Calculated properties

When a C atom (in C2H6N; bonded to 3 H and N; 4.6 Å above the adsorbate-free surface's top heavy atom; one of 2 alike) of reacted Sn(NMe2)4 (split into C7H21N3Sn (with CH3 from the slab, with no bond to the surface) and C2H6N (on Si)) on α-cristobalite SiO2(101) surface with 4.9 Si-CH3 groups per nm² (at a coverage of 0.61/nm²) is calculated with r2SCAN on r2SCAN+rVV10 geometries (remark: other products may be lower), the net Bader charge of the carbon atom in the ground state is 0.34 e, the net Bader charge of the core-ionized carbon atom, core-hole charge included is -0.76 e, the change in adsorbate Bader electron population from the ground state to the core-hole state (overestimates electron transfer) is 0.17 and the spread of the C 1s initial-state shifts across like atoms (highest minus lowest) is 0.10 eV.